DFT results

| Compound | System | Theory | Remark | q_Bader(Co) [e] | net spin moment [μ_B] |
|---|---|---|---|---|---|
| one additional Co atom in a low-density amorphous SiO2 network | net charge 0, mean of per-cell minimum-energy sites | DFT (r2SCAN) | the glass is a bond-switching model | 0.38 | 1 |